Computed values

Formula  System  Functional  Shortest non-bonded adsorbate H to surface S distance [angstrom]  Largest adsorption-induced change in Ru-C bond length [angstrom]
Ru(EtCp)2 adsorbed on a free monolayer of WS2  coverage 0.72 per nm², intact  r²SCAN+rVV10  2.69  0.011